First-principles data

Crystal & System & Functional & Remark & Result \\
\hline
F_O in a-In2O3 & O site, first-shell In at 2.06, 2.13, 2.21 and 2.44 Å in the undefected cell & HISS & a learned potential made the glass; not checked against measurements; one site in one model & reaction energy of filling the O vacancy (negative if favourable) (from ½F2, charge 0 when empty and +1 when filled, Fermi level at the conduction band minimum) -4.49 eV \\
fluorine-on-oxygen substitutional defect in amorphous indium-gallium-zinc oxide (In:Ga:Zn molar ratio of 1:2:1) & at the oxygen site bound to zinc at 1.87 and 1.91 Å and to indium at 1.99 Å before defect formation & HSE06 (relaxed in HSE06) & a learned potential made the glass; not checked against measurements; one site in one model & reaction energy of filling the O vacancy (negative if favourable) (from ½F2, charge 0 when empty and +1 when filled, Fermi level at the conduction band minimum) -3.59 eV; reaction energy of filling the O vacancy (negative if favourable) (from ½F2, charge +2 when empty and +1 when filled, Fermi level at the conduction band minimum) -4.77 eV \\
F_O in amorphous Ga-Zn oxide (Ga:Zn = 5:1) & at the oxygen site whose three bonds to gallium measured 1.83, 1.86 and 1.93 Å before defect formation & DD-PBE0 & a learned potential made the glass; not checked against measurements; one site in one model & reaction energy of filling the O vacancy (negative if favourable) (from ½F2, charge 0 when empty and +1 when filled, Fermi level at the conduction band minimum) -3.03 eV; reaction energy of filling the O vacancy (negative if favourable) (from ½F2, charge +2 when empty and +1 when filled, Fermi level at the conduction band minimum) -6.26 eV \\
nitrogen-on-oxygen substitutional defect in amorphous indium-gallium-zinc oxide (In:Ga:Zn molar ratio of 3:2:1) & O site with Ga–O = 1.97 Å and In–O = 2.12, 2.19, 2.22 Å before defect formation & DD-PBE0 & a learned potential made the glass; not checked against measurements, and a related check on crystals missed; one site in one model & reaction energy of filling the O vacancy (negative if favourable) (from ½N2, charge 0 when empty and -1 when filled, Fermi level at the conduction band minimum) 0.01 eV; reaction energy of filling the O vacancy (negative if favourable) (from ½N2, charge +2 when empty and -1 when filled, Fermi level at the conduction band minimum) -0.53 eV \\